crystal; symmetry; system; method; VBM depth below vacuum [eV]
HfTiO4; No. 12; (001) surface, 7.2 Å film; DFT-PBE; 7.1